cubic NiAl intermetallic (Pm3̄m), shear plane (123), shear direction [111̄], remaining stresses zero / r2SCAN (remark: this method missed its lab check) / ideal shear strength (ISS) taken as the first peak in true stress 12.2 GPa / normalized ideal shear strength τ_max/G 0.222
Ir (Fm-3m), in shear on (001) along [100], other stresses relaxed / PBEsol (remark: the same calculation in r2SCAN missed its lab check; in r2SCAN an instability sets in before the peak) / ideal shear strength (ISS) taken as the first peak in true stress 28.0 GPa